We ran PBEsol on Li<sub>2</sub>InGaO<sub>4</sub> (I-4) and found that its cell volume per atom is 11.8 Å^3/atom. When YScO3 (phase not stated) is measured, the band gap is 5.8 eV (film, co-sputtered on Ge). We ran TASK on yttrium scandate (P2<sub>1</sub>/m) and found that its theoretical E<sub>g</sub> is 5.63 eV.